RbCaSbI6 (space group No. 149) was studied in DFT-r2SCAN, where its E_f equals -1.33 eV/atom. PbHgSeTe (space group No. 25) was studied in PET-OMat-S (machine-learned potential), where its E_f equals -0.22 eV/atom. Al2CuInO5 (space group No. 156) was studied in r²SCAN+rVV10, where its E_f equals -2.11 eV/atom. BeHgCuS3 (space group Imm2) was studied in DFT (LDA) (remark: doubtful: it includes the strain energy of another functional's geometry), where its E_f equals -0.50 eV/atom. As4Te3 (space group No. 166) was studied in r²SCAN+D4 (remark: doubtful: it includes the strain energy of another functional's geometry), where its E_f equals 0.05 eV/atom. Within LAK, YSc3O6 (space group No. 148) is found to have an E_f of -3.79 eV/atom. Sr2LiAgIn4Sn2 (space group No. 38) was studied in DFT-r2SCAN, where its E_f equals -0.46 eV/atom. Hf3TiC2Te2 (space group P-3m1) was studied in DFT-PBEsol, where its E_f equals -0.90 eV/atom.